[vdW-DF2] TaI5 adsorbed on bare Cu(111), coverage 1.14 per nm², intact: d_min(Ta_ads-Cu_surf) = 2.85 Å